DFT results

At the r²SCAN+rVV10 level, the etch step (*N)2ZrF2 + HF(g) → (*N)ZrF3 + *NH (HF breaking the Zr-N back bond; once the site has reacted with 1 HF; Zr in place of the reacting Si atom; the site also has a dative bond to *NH; the site also has a dative bond to *NH2) on β-Si3N4(0001) surface with 6.0 NH2 groups and 6.0 NH groups per nm² (1.50 nm² cell) (remark: the saddle covers only a later part of the step; the saddle may be that of another motion; charges from the smooth valence density) shows a Bader charge of the reacting N atom at the transition state of -2.00 e, a Bader charge of the reacting Zr atom at the transition state of 2.67 e, a Bader charge of the reacting F atom at the transition state of -0.75 e and a Bader charge of the reacting H atom at the transition state of 0.44 e.